First-principles data

- AlVO3 (R-3): PBEsol near-Fermi-level density of states (DOS, window half-width ≈ 0.2 eV) 0.547 states/eV per atom, degree of spin polarisation around EF 99.65 %, largest single-site spin moment (m_max) 1.453 μ_B, structural energy difference relative to the R32 form -7.28 meV/atom
- NiPdCoRu (Pmmm), +3% biaxial strain in the (001) plane: PBE total magnetic moment per atom 1.11 Bohr magnetons per atom
- Al3In3N4Sb2 (P3m1): PBEsol ΔEf -0.10 eV per atom
- gamma′-Co3Al: PBEsol (remark: doubtful: it includes the strain energy of another functional's geometry) ΔEf -0.17 eV per atom